DFT results

| Formula | Symmetry | Case | Functional | Remark | Result |
|---|---|---|---|---|---|
| 4H-SiC | P63mc | Rh on Si's site, 4H polytype, charge -1, spin 1, on the hexagonal site of Si, about Cs symmetry, nucleus: Si with 4 C at 1.85 to 1.89 Å, 3.08 Å from the atom with the most spin, mean of 2 alike | DD-PBE0 on HSE06 geometries | the ground state is unsure | net spin on the atom (in its Voronoi cell) 0.031 electrons |
| rutile O2Sn | - | substitutional nickel on the tin site, charge -1, spin 3/2, about D2h symmetry, nucleus: Sn with 6 O at 2.03 to 2.09 Å, 3.68 Å from the atom with the most spin, mean of 4 alike | r2SCAN on HSE06 geometries | the ground state is unsure | net spin on the atom (in its Voronoi cell) 0.002 electrons |
| alpha-quartz O2Si | - | complex formed by substitutional sulfur on the oxygen site and substitutional germanium on the silicon site, charge +1, spin 1/2, about C1 symmetry, nucleus: Si with 3 O at 1.58 to 1.59 Å and 1 S at 2.18 Å, 2.18 Å from the atom with the most spin | DD-PBE0 on HSE06 geometries | - | net spin on the atom (in its Voronoi cell) -0.002 electrons |
| ZB InP | - | complex formed by antisite phosphorus on the indium sublattice and substitutional nitrogen on the phosphorus site, charge +1, spin 1/2, about C3v symmetry, nucleus: In with 4 P at 2.54 to 2.61 Å, 7.05 Å from the atom with the most spin, mean of 3 alike | r2SCAN on HSE06 geometries | this charge is never the stable one | net spin on the atom (in its Voronoi cell) 0.004 electrons |
| zircon-type O4SiZr | - | oxygen divacancy, charge -3, spin 1/2, about C1 symmetry, nucleus: Si with 4 O at 1.59 to 1.64 Å, 3.21 Å from the atom with the most spin | r2SCAN on HSE06 geometries | - | net spin on the atom (in its Voronoi cell) 0.006 electrons |
| zinc-blende GaP | - | substitutional arsenic on the gallium site, charge -1, spin 1/2, about C3v symmetry, nucleus: P with 4 Ga at 2.36 Å, 5.91 Å from the atom with the most spin, mean of 6 alike | HSE06 | - | net spin on the atom (in its Voronoi cell) 0.006 electrons; net s spin on the atom (in its PAW sphere) 0.001 electrons; net p spin on the atom (in its PAW sphere) 0.002 electrons |
| monoclinic HfO2 | P21/c | W on Hf's site next to a vacancy of O, charge +1, spin 1/2, on the O site with 4 Hf at a mean 2.20 Å, about C1 symmetry, nucleus: Hf with 6 O at 2.03 to 2.25 Å, 3.38 Å from the atom with the most spin | HSE06 | - | net spin on the atom (in its Voronoi cell) -0.018 electrons; net p spin on the atom (in its PAW sphere) -0.001 electrons; net d spin on the atom (in its PAW sphere) -0.007 electrons |
| zinc-blende AsGa | F-43m | substitutional palladium on the gallium site, charge -1, spin 1, about C3v symmetry, nucleus: Pd with 4 As at 2.44 to 2.46 Å, part of the defect and with the most spin | DD-PBE0 on HSE06 geometries | the ground state is unsure; sensitive to the k-mesh | net spin on the atom (in its Voronoi cell) 0.634 electrons |
| cubic C | Fd-3m | substitutional tungsten, charge -1, spin 1/2, about D2d symmetry, nucleus: W with 12 C at 1.86 to 2.60 Å, part of the defect and with the most spin | DD-PBE0 on HSE06 geometries | - | net spin on the atom (in its Voronoi cell) 0.643 electrons |
| diamond-cubic Ge | - | complex formed by substitutional silicon and substitutional nitrogen, at the measured lattice, charge 0, spin 1/2, about Cs symmetry, nucleus: Si with 1 N at 1.80 Å and 3 Ge at 2.42 to 2.50 Å, part of the defect, 3.8 Å from the atom with the most spin | DD-PBE0 on HSE06 geometries | - | net spin on the atom (in its Voronoi cell) 0.014 electrons |
| diamond cubic Si | Fd-3m | complex formed by substitutional tellurium and substitutional tin, charge +1, spin 1/2, about C3v symmetry, nucleus: Si with 4 Si at 2.35 to 2.36 Å, 4.47 Å from the atom with the most spin, mean of 3 alike | PBEsol on HSE06 geometries | probably depends on the cell's size | net spin on the atom (in its Voronoi cell) 0.003 electrons |
| hexagonal La2O3 | - | substitutional cobalt on the lanthanum site, charge +3, spin 5/2, about Cs symmetry, nucleus: La with 7 O at 2.34 to 2.72 Å, 3.99 Å from the atom with the most spin, mean of 2 alike | HSE06 | a lower, rearranged state exists | net spin on the atom (in its Voronoi cell) 0.004 electrons; net p spin on the atom (in its PAW sphere) 0.002 electrons; net d spin on the atom (in its PAW sphere) 0.001 electrons |
| β-N4Si3 | P6_3/m | substitutional yttrium on the silicon site, charge -2, spin 1/2, about Cs symmetry, nucleus: Si with 4 N at 1.72 to 1.73 Å, 7.54 Å from the atom with the most spin | HSE06 | this charge is never the stable one | net spin on the atom (in its Voronoi cell) 0.003 electrons; net s spin on the atom (in its PAW sphere) 0.001 electrons; net p spin on the atom (in its PAW sphere) 0.001 electrons |
| rutile (O2Ti) | - | complex formed by substitutional fluorine on the oxygen site and substitutional fluorine on the oxygen site, charge 0, spin 1, about C2 symmetry, nucleus: Ti with 6 O at 1.91 to 2.00 Å, 3.56 Å from the atom with the most spin, mean of 2 alike | DD-PBE0 on HSE06 geometries | - | net spin on the atom (in its Voronoi cell) 0.022 electrons |
| h-BN | - | complex formed by substitutional silicon on the boron site and substitutional silicon on the boron site, at the measured lattice, charge +1, spin 1/2, about C1 symmetry, nucleus: Si with 4 N at 1.65 to 1.93 Å, part of the defect, 2.81 Å from the atom with the most spin | HSE06 | - | net spin on the atom (in its Voronoi cell) 0.005 electrons; net p spin on the atom (in its PAW sphere) 0.001 electrons; net d spin on the atom (in its PAW sphere) 0.001 electrons |
| HfSiO4 | I41/amd | N on O's site next to N on O's site, charge -1, spin 1/2, about C1 symmetry, nucleus: Si with 3 O at 1.62 to 1.63 Å and 1 N at 1.70 Å, 1.7 Å from the atom with the most spin | DD-PBE0 on HSE06 geometries | this charge is never the stable one | net spin on the atom (in its Voronoi cell) 0.013 electrons |
| wurtzite AlN | - | substitutional lithium on the aluminum site, charge 0, spin 1, about Cs symmetry, nucleus: Al with 4 N at 1.87 to 1.89 Å, 1.89 Å from the atom with the most spin, mean of 2 alike | DD-PBE0 on HSE06 geometries | - | net spin on the atom (in its Voronoi cell) -0.002 electrons |
| cubic O3Y2 | Ia-3 | complex formed by an oxygen vacancy and substitutional calcium on the yttrium site, charge 0, spin 1/2, on the Y site with 6 O at a mean 2.28 Å, about C1 symmetry, nucleus: Y with 5 O at 2.22 to 2.30 Å, with the most spin | DD-PBE0 on HSE06 geometries | - | net spin on the atom (in its Voronoi cell) 0.231 electrons |
| ordered Hf0.5Zr0.5O2 | Pc | complex formed by substitutional titanium on the hafnium site and substitutional fluorine on the oxygen site, polar orthorhombic phase, Hf and Zr in alternate (001) planes, charge +2, spin 1/2, on the O site with 1 Hf and 2 Zr at a mean 2.11 Å, about C1 symmetry, nucleus: Ti with 6 O at 1.88 to 2.11 Å and 1 F at 2.44 Å, part of the defect, 2.1 Å from the atom with the most spin | HSE06 | - | net spin on the atom (in its Voronoi cell) -0.040 electrons; net s spin on the atom (in its PAW sphere) -0.002 electrons; net p spin on the atom (in its PAW sphere) -0.003 electrons; net d spin on the atom (in its PAW sphere) -0.039 electrons |
| alpha-Al2O3 | R-3c | complex formed by substitutional magnesium on the aluminum site and substitutional germanium on the aluminum site, charge +1, spin 1/2, about C1 symmetry, nucleus: Mg with 6 O at 1.93 to 2.11 Å, part of the defect, 2.01 Å from the atom with the most spin | PBEsol on HSE06 geometries | HSE06, which gave the structure, may spread the hole too far | net spin on the atom (in its Voronoi cell) 0.001 electrons |
| monoclinic ZrO2 | P21/c | Cl on O's site next to La on Zr's site, charge -1, spin 1/2, on the O site with 3 Zr at a mean 2.09 Å, about C1 symmetry, nucleus: Zr with 7 O at 2.06 to 2.30 Å, 3.09 Å from the atom with the most spin | r2SCAN on HSE06 geometries | - | net spin on the atom (in its Voronoi cell) 0.181 electrons |
| antiferrodistortive O3SrTi | - | substitutional vanadium on the titanium site, charge -1, spin 1, about C1 symmetry, nucleus: V with 6 O at 1.96 to 2.03 Å, part of the defect and with the most spin | r2SCAN on HSE06 geometries | some of the distortion may be the host's own | net spin on the atom (in its Voronoi cell) 1.585 electrons |